Computed values

SnAg2BaS2Se2 [C2] by HSE06 → volume 27 Å³/atom